Simulation summary

formula; symmetry; case; theory; result; observed
chalcopyrite zinc germanium diarsenide; -; uniaxial strain ε = -2% along [100]; HSE06; "theoretical smallest direct gap 0.997 eV; total energy per atom referenced to zero strain 2.224 meV per atom; uniaxial stress σ (positive in tension) -1.536 GPa"; unstrained ZnGeAs2 (chalcopyrite, I-42d): band gap 1.15 eV (at Γ)
WTaGeSi3; P4mm; +0.8% (100) biaxial strain; r2SCAN-L; density of states within about 0.2 eV of the Fermi energy 0.232 states/eV per atom; -
AlSr2O3H; I4mm; -; r2SCAN+rVV10; directionally averaged hole effective mass (harmonic mean) 1.237 m₀; -
Zn2TiSi; P4/mmm; (001) in-plane biaxial strain of +2%, no out-of-plane cell relaxation; r²SCAN; softest optical mode frequency at q = 0 (negative if unstable) 147.3 cm⁻¹; -